Compound	Symmetry	Functional	Result
Rh$_{4}$La$_{3}$Ge$_{4}$	I$\bar{4}$3m	r2SCAN	nearest-neighbour Rh–Ge distance 2.38 Å; nearest-neighbour La–Ge distance 3.15 Å
RuNaKCl$_{6}$	P$\bar{3}$1c	r2SCAN+rVV10	m* of holes parallel to the (001) plane 30 m0; c-axis hole mass m$_{h}$,c 19 m0
ordered LaIn$_{1.5}$Al$_{0.5}$	Fmmm	r2SCAN	imaginary part of the interband dielectric function at 0.5 eV 26; imaginary part of the interband dielectric function at 0.75 eV 26; imaginary part of the interband dielectric function at 1 eV 19; imaginary part of the interband dielectric function at 1.25 eV 27; imaginary part of the interband dielectric function at 1.5 eV 33; imaginary part of the interband dielectric function at 2 eV 20
ZnCu$_{3}$La	I4mm	r2SCAN	n(Zn 3d) per atom summed over filled states 10; occupied Zn 3d band center relative to the Fermi level -7.45 eV